Calculated properties

Task: estimate the r²SCAN result for GaSe₂ (space group No. 80).
Answer: modulus of rigidity 10 GPa and Young's modulus of elasticity 25 GPa

Task: estimate the r2SCAN, with independent particles result for ReOsAl (space group No. 107).
Answer: k (film, λ = 193 nm) 2.38, index of refraction of the film at 193 nm 1.59 and thickness for OD 3 at 193 nm 45 nm

Task: estimate the r²SCAN result for CsK2Fe8Te8 (space group Cm) (remark: with spin-orbit coupling).
Answer: energy above the lowest-energy combination of other phases 51 meV/atom

Task: estimate the r2SCAN+U result for Rb₂CuOsO₆ (space group No. 139).
Answer: modulus of rigidity 41.2 GPa and Young's modulus of elasticity 104 GPa